{"formula": "Hf4ZrN5", "sg": "R-3m, no. 166", "case": "neutral V_{N} defect, N-rich", "xc": "r2SCAN", "defect formation enthalpy ΔHf [eV]": 3.50}